DFT results

Task: estimate the r2SCAN+rVV10 result for the reaction Cl* + Hf(NMe2)4 → NMe2* + HfCl(NMe2)3 (Hf(NMe2)4 = tetrakis(dimethylamido)hafnium) on surface-chlorinated (-111)-oriented monoclinic HfO2 carrying 2.3 terminally bound and 6.9 bridge-bonded Cl per nm² (1.31 nm² cell) (remark: not checked against measurements; includes the strain of a crowded layer).
Answer: reaction energy (from the separated reactants to the adsorbed products) -0.72 eV, reaction energy (from the separated reactants to the separated products) -0.10 eV and desorption energy of the gaseous product 0.62 eV

Task: estimate the r2SCAN+rVV10 result for Mo(CO)6 adsorbed on a full inhibitor layer of diethyl sulfide (bound by Et2S → C2H5S* + C2H5*; 2.2 per nm²), less one molecule per cell, on bare (100) face of TiN (1.78 nm² cell) (remark: not checked against measurements; the inhibitors move aside, over an unknown barrier).
Answer: molecular adsorption energy (negative if bound) -1.23 eV